a free-standing (110) film of 12 cation layers cut from anatase (I41/amd) TiO2, bare; one-shot HSE06 on r2SCAN+rVV10 orbitals and geometries (remark: not checked against measurements; one-shot gaps come out too wide in this compound; the k-mesh can miss a band edge); electron affinity (from the bulk band edge, mean of both faces) 3.92 eV
slab model of the monoclinic Hf<sub>0.5</sub>Zr<sub>0.5</sub>O<sub>2</sub> (100) surface (P21/c, free-standing, 6 cation layers), alternately stacked Hf and Zr planes, 2 F replacing one O at a coverage of 1 substitution(s) per 27 Å² cell on each face; one-shot HSE06 on r2SCAN+rVV10 orbitals and geometries (remark: not checked against measurements; the k-mesh can miss a band edge); electron affinity (from the bulk band edge, face with the higher vacuum level) 4.38 eV; electron affinity (from the bulk band edge, face with the lower vacuum level) 4.27 eV
a free-standing (100) film of 4 cation layers cut from polar orthorhombic (Pca21) ZrO2, polar axis c, in-plane lattice relaxed, with areas as cut, bare; HSE06 on r2SCAN+rVV10 geometries (remark: not checked against measurements; the k-mesh can miss a band edge); electron affinity (from the bulk band edge, face with the higher vacuum level) 3.58 eV; electron affinity (from the bulk band edge, face with the lower vacuum level) 3.16 eV
slab model of the monoclinic HfO<sub>2</sub> (-111) surface (P21/c, free-standing, 5 cation layers), surface cell: 1 × 2, adsorbates: none; one-shot HSE06 on r2SCAN+rVV10 orbitals and geometries (remark: not checked against measurements; the k-mesh can miss a band edge); electron affinity (from the bulk band edge, mean of both faces) 2.27 eV
a free-standing (101) film of 6 cation layers cut from rutile (P42/mnm) SnO2, with 1 HF taken up on each face per 27 Å² cell; one-shot HSE06 on r2SCAN+rVV10 orbitals and geometries (remark: not checked against measurements; sensitive to the arrangement of H; a one-shot gap may be too wide; the k-mesh can miss a band edge); electron affinity (mean of both faces) 6.28 eV; calculated band gap (counting any surface states) 2.98 eV